DFT results

the intermediate that forms as HCl cleaves the Hf–O bond of an aqueous Hf(OH)₂F-OHf(OH)₃ cluster representing HfO₂ (3 further explicit waters, etchant at 1 mol/L, its parts already together, a path on which the metal first binds the new group; at this point: with the bond whole and a new group other than water on the metal) was studied in ωB97M-V/SMD//B3LYP-D4, where its Wiberg bond index of the Hf–O bond to the leaving group equals 0.45, its q_IAO(central Hf) equals 1.67 e, its IAO partial charge of the leaving oxygen atom equals -0.82 e and its Wiberg bond order of the new Hf–Cl bond equals 0.62.

Within ωB97M-V/SMD//B3LYP-D4, the fourth transition state in the aqueous cleavage of the Hf-O bond of HfF3-OSi(OH)3 (a cluster model of a silicate of Hf) by HF (3 further explicit waters, etchant at 1 mol/L, a path on which the metal first binds the new group; at this point: Hf-O breaks) is found to have a Wiberg bond index of the Hf–O bond to the leaving group of 0.13, a q_IAO(central Hf) of 1.90 e and an IAO partial charge of the leaving oxygen atom of -0.90 e.

the HfO₂ model cluster Hf(OH)₃-OHf(OH)₃ at the third transition state of its hafnium–oxygen bond cleavage by H₂SO₄ in aqueous medium (3 further explicit waters, etchant at 1 mol/L, its parts already together, a path on which the metal first binds the new group; at this point: Hf-O breaks) was studied in ωB97M-V/SMD//B3LYP-D4, where its Wiberg bond index of the Hf–O bond to the leaving group equals 0.06, its q_IAO(central Hf) equals 1.82 e and its IAO partial charge of the leaving oxygen atom equals -0.68 e.

intermediate IM2 in the Hf-O bond-breaking reaction of HF₂⁻(aq) with the HfO₂ model cluster Hf(OH)₃-OHf(OH)₃ (3 further explicit waters, etchant at 1 mol/L, a path on which the metal first binds the new group; at this point: with the bond whole and a new group other than water on the metal) was studied in ωB97M-V/SMD//B3LYP-D4, where its Wiberg bond index of the Hf–O bond to the leaving group equals 0.47, its q_IAO(central Hf) equals 1.77 e, its IAO partial charge of the leaving oxygen atom equals -0.82 e and its Wiberg bond order of the new Hf–F bond equals 0.66.

the intermediate in the aqueous cleavage of the Hf-O bond of Hf(OH)3-OHf(OH)3 (a cluster model of HfO2) by HCl (3 further explicit waters, etchant at 1 mol/L, its parts already together, a path on which the metal first binds the new group; at this point: with the bond whole and a new group other than water on the metal) was studied in ωB97M-V/SMD//B3LYP-D4, where its Wiberg bond index of the Hf–O bond to the leaving group equals 0.44, its q_IAO(central Hf) equals 1.62 e, its IAO partial charge of the leaving oxygen atom equals -0.82 e and its Wiberg bond order of the new Hf–Cl bond equals 0.60.

Within ωB97M-V/SMD//B3LYP-D4, the second intermediate in the aqueous cleavage of the Hf-O bond of Hf(OH)3-OHf(OH)3 (a cluster model of HfO2) by H2O2 (keeping its O-O bond) (3 further explicit waters, etchant at 1 mol/L, a path on which the metal first binds the new group; at this point: with the bond whole and a new group other than water on the metal) is found to have a Wiberg bond index of the Hf–O bond to the leaving group of 0.50, a q_IAO(central Hf) of 1.72 e and an IAO partial charge of the leaving oxygen atom of -0.81 e.

the second intermediate in the aqueous cleavage of the Hf-O bond of HfF3-OSi(OH)3 (a cluster model of a silicate of Hf) by H3PO4 (3 further explicit waters, etchant at 1 mol/L, a path on which the metal first binds the new group; at this point: with the bond whole and a new group other than water on the metal) was studied in ωB97M-V/SMD//B3LYP-D4, where its Wiberg bond index of the Hf–O bond to the leaving group equals 0.68, its q_IAO(central Hf) equals 1.84 e and its IAO partial charge of the leaving oxygen atom equals -0.98 e.

Within ωB97M-V/SMD//B3LYP-D4, the second transition state in the aqueous cleavage of the Hf-O bond of Hf(OH)3-OSi(OH)3 (a cluster model of a silicate of Hf) by F⁻ (3 further explicit waters, etchant at 1 mol/L, a path on which the metal first binds the new group; at this point: 2 H transfers) is found to have a Wiberg bond index of the Hf–O bond to the leaving group of 0.38, a q_IAO(central Hf) of 1.74 e and an IAO partial charge of the leaving oxygen atom of -0.95 e.

the second transition state in the aqueous cleavage of the Hf-O bond of Hf(OH)3-OSi(OH)3 (a cluster model of a silicate of Hf) by HF with H3O⁺ (3 further explicit waters, etchant at 1 mol/L, its parts already together, a path on which the metal first binds the new group; at this point: H transfer) was studied in ωB97M-V/SMD//B3LYP-D4, where its Wiberg bond index of the Hf–O bond to the leaving group equals 0.41, its q_IAO(central Hf) equals 1.83 e and its IAO partial charge of the leaving oxygen atom equals -0.92 e.

Within ωB97M-V/SMD//B3LYP-D4, the third intermediate in the aqueous cleavage of the Hf-O bond of HfF3-OSi(OH)3 (a cluster model of a silicate of Hf) by H3PO4 (3 further explicit waters, etchant at 1 mol/L, a path on which the metal first binds the new group; at this point: with the bond whole and a new group other than water on the metal) is found to have a Wiberg bond index of the Hf–O bond to the leaving group of 0.33, a q_IAO(central Hf) of 1.88 e and an IAO partial charge of the leaving oxygen atom of -0.87 e.

the first transition state in the aqueous cleavage of the Hf-O bond of HfF3-OSi(OH)3 (a cluster model of a silicate of Hf) by HF (3 further explicit waters, etchant at 1 mol/L, a path on which the metal first binds the new group; at this point: Hf-F forms) was studied in ωB97M-V/SMD//B3LYP-D4, where its Wiberg bond index of the Hf–O bond to the leaving group equals 0.70, its q_IAO(central Hf) equals 1.85 e, its IAO partial charge of the leaving oxygen atom equals -0.99 e and its Hf-F WBO (bond being formed) equals 0.10.

the first transition state in the aqueous cleavage of the Hf-O bond of Hf(OH)3-OZr(OH)3 (a cluster model of doped or mixed HfO2) by HF2⁻ (3 further explicit waters, etchant at 1 mol/L, a path on which the metal first binds the new group; at this point: Hf-F forms) was studied in ωB97M-V/SMD//B3LYP-D4, where its Wiberg bond index of the Hf–O bond to the leaving group equals 0.89, its q_IAO(central Hf) equals 1.74 e, its IAO partial charge of the leaving oxygen atom equals -0.83 e and its Hf-F WBO (bond being formed) equals 0.08.